Computed values

Calculations on a surface Hf atom (bonded to 5 O, and to O of the adsorbate; 1.4 Å below the adsorbate-free surface's top heavy atom) beside reacted CoCp(CO)2 (turned into C7H7CoNO2 (with NH2 from the slab, on Hf)) on aminated monoclinic HfO2(001) with 3.8 × 10¹⁴ cm⁻² bridging NH2 and 3.8 × 10¹⁴ cm⁻² bridging OH (coverage 0.95 per nm²) with HSE06 ΔSCF on r2SCAN+rVV10 geometries (remark: its lab check passed, but had no case like this; the surface is metastable, as it has a lower form; other products may be lower; less sure, as electrons probably drifted into a level that the hole pulls down; less sure for a transition metal in a compound) yield a Hf 4f7/2 relative binding energy (substrate line set to zero) of 0.01 eV.
Calculations on the band of the rock of CH3 bonded to Si (mixed with the bend of OH bonded to two Al; the 2nd highest in wavenumber of 3 such; 2 modes per cell) at the reacting site after the step O-H* + O-SiMe2(NMe2)* → (O)2SiMe2* + HNMe2 (earlier: SiMe2(NMe2)2 binds at O-H and loses NMe2 as HNMe2) on hydroxylated α-Al2O3(0001) with a bridging OH density of 15.3 nm⁻² (1.4 nm² cell) with r2SCAN+rVV10 (remark: not checked against measurements; the product may have lower forms) yield an integrated IR absorption intensity per cell, polarised along the surface normal of 8.5 km/mol.